Calculated properties

Ti2HfCN (space group Imm2, no. 44); RPA@r²SCAN; formation energy referenced to the Immm phases of HfTi2N2 and HfTi2C2 -20.14 meV atom⁻¹